First-principles data

When W6Si3C2N (#3) (+1% biaxial strain in the (001) plane, other dimensions held) is calculated with r2SCAN meta-GGA, the mean nearest-neighbour distance is 2.285 Å, the min. C–1NN distance is 2.180 Å and the maximum distance from C to its first-shell neighbors is 2.208 Å.